Simulation summary

When the reaction O-H* + Hf(NMe2)4 → O-Hf(NMe2)3* + HNMe2 (with further changes of bonds; Hf(NMe2)4 = tetrakis(dimethylamido)hafnium) on amorphous Si₂N₂O (1.7 NH₂/nm², 3.4 OH/nm², 3.4 NH/nm²) (1.18 nm² cell) is calculated with r²SCAN+rVV10 (remark: this method missed its lab check on barriers; crowded by its periodic images; its edge-sharing tetrahedra may be unusually reactive; one patch of a glass that a learned potential made; the adsorbed molecule has a nearly broken bond; the slab has a lower form), the activation barrier (from the adsorbed state) is 0.05 eV.
We ran rev-vdW-DF2 on the bond-breaking step that turns adsorbed Al(C₂H₅)₂Cl into adsorbed Al(C₂H₅)₂ plus chlorine adatom on Al/Rh-terminated RhAl(110) (remark: this method missed its lab check) and found that its activation barrier from the adsorbed reactant is 0.24 eV and its energy of the transition state relative to the gas-phase reactant is -1.56 eV.